First-principles data

Compound, Space group, Case, Functional, Remark, Result
Pt3PdGeSi3, "Pm, No. 6", "substitutional As on the Si site (next to 2 Pd, 4 Pt and 2 Si), under +1.5% of biaxial strain in the (100) plane (on the ordered crystal's own axes), 16.7% As", LAK, -, density of states N(E) averaged over approximately EF ± 0.4 eV 0.290 states/eV per atom
C14 HfAl2, "P63/mmc, No. 194", -, PBEsol, -, density of states N(E) averaged over approximately EF ± 0.4 eV 0.362 states/eV per atom
WCoIr intermetallic, "Imma, No. 74", -, vdW-DF-cx, -, density of states N(E) averaged over approximately EF ± 0.4 eV 1.279 states/eV per atom; near-EF spin polarization -21.61 %; maximum atom-resolved spin moment 0.753 Bohr magnetons
L12 LaPd3, Pm-3m, "neutral Pd interstitial, 32-atom cell", WC, doubtful, density of states N(E) averaged over approximately EF ± 0.4 eV 0.271 states/eV per atom
PdAl2, Fm-3m, -, PBEsol, doubtful, density of states N(E) averaged over approximately EF ± 0.4 eV 0.344 states/eV per atom
Ga3AsSb2, "P3m1, No. 156", "substitutional S on the Sb site (site 2 of 2), 1 in 8", WC, -, density of states N(E) averaged over approximately EF ± 0.4 eV 0.117 states/eV per atom
CrVSe2Te2, "P-6m2, No. 187", "neutral Te-on-Cr antisite defect, 24-atom cell", LDA, -, density of states N(E) averaged over approximately EF ± 0.4 eV 0.687 states/eV per atom; near-EF spin polarization -12.88 %; total spin moment per cell 3.744 Bohr magnetons; maximum atom-resolved spin moment 0.988 Bohr magnetons
Sn3CGe2, P3m1, "Sb substituting for Sn (next to 4 Ge), 1 in 12", optB88-vdW, -, density of states N(E) averaged over approximately EF ± 0.4 eV 0.201 states/eV per atom
Ta2GaC MAX phase, -, -, WC, -, density of states N(E) averaged over approximately EF ± 0.4 eV 0.345 states/eV per atom
InBP2, "R3m, No. 160", "substitutional Zn on the In site, 25% Zn", r²SCAN, -, density of states N(E) averaged over approximately EF ± 0.4 eV 0.131 states/eV per atom
tantalum vanadium silicide Ta2V3Si, "P63/mmc, No. 194", -, PBE, -, density of states N(E) averaged over approximately EF ± 0.4 eV 1.046 states/eV per atom
ordered Ba0.5Ca0.5NbO3, "Amm2, No. 38", -, PBE, -, density of states N(E) averaged over approximately EF ± 0.4 eV 0.262 states/eV per atom
Pt3S2Se4, "P3m1, No. 156", -, LDA, -, density of states N(E) averaged over approximately EF ± 0.4 eV 0.219 states/eV per atom
CsCl-type LiHg, Pm-3m, -, RPBE, -, density of states N(E) averaged over approximately EF ± 0.4 eV 0.316 states/eV per atom
In2NAs, "P-4m2, No. 115", "substitutional Si on the As site, 1 in 8", PBE, -, density of states N(E) averaged over approximately EF ± 0.4 eV 0.240 states/eV per atom
magnesium palladium phosphide MgPd5P, "P4/mmm, No. 123", "neutral Mg-on-Pd antisite defect (12-fold site), 28-atom cell", r²SCAN, -, density of states N(E) averaged over approximately EF ± 0.4 eV 0.233 states/eV per atom
IrCo3 intermetallic, "P-6m2, No. 187", -, RPBE, -, density of states N(E) averaged over approximately EF ± 0.4 eV 1.121 states/eV per atom; near-EF spin polarization -27.28 %; maximum atom-resolved spin moment 1.794 Bohr magnetons
SiGe2C, P-4m2, -, PBEsol, -, density of states N(E) averaged over approximately EF ± 0.4 eV 0.086 states/eV per atom
ordered PdSe1.5S0.5, "P21, No. 4", -, rev-vdW-DF2, doubtful, density of states N(E) averaged over approximately EF ± 0.4 eV 0.285 states/eV per atom
Co2NiCu2Al5, P4mm, "Si substituting for Al (site 2 of 5), 10% Si", PBEsol, -, density of states N(E) averaged over approximately EF ± 0.4 eV 0.372 states/eV per atom; near-EF spin polarization 1.46 %; total spin moment per cell 1.401 Bohr magnetons; maximum atom-resolved spin moment 0.420 Bohr magnetons
Os, "P63/mmc, No. 194", "substitutional Ag, 1 in 36", PBE, -, density of states N(E) averaged over approximately EF ± 0.4 eV 0.610 states/eV per atom
ordered Sn0.25Ge0.75, "P3m1, No. 156", "substitutional Bi on the Ge site (next to 1 Ge and 3 Sn), 1 in 27", r²SCAN, -, density of states N(E) averaged over approximately EF ± 0.4 eV 0.133 states/eV per atom
palladium silicide Pd2Si, "Pnma, No. 62", "neutral vacancy on the Pd sublattice (4-fold site), 24-atom cell", r²SCAN, -, density of states N(E) averaged over approximately EF ± 0.4 eV 0.197 states/eV per atom
Ru3Ga4 intermetallic, "P-1, No. 2", "neutral vacancy on the Ga sublattice (6-fold site), 35-atom cell", PBE, -, density of states N(E) averaged over approximately EF ± 0.4 eV 0.729 states/eV per atom